Calculated properties

[PBE] AlGa3N4, free-standing 2D crystal (remark: doubtful: the cell and its end members may not have kept one structure): E_mix (reference: AlN and GaN sheets of the same type) = 2.513 meV per atom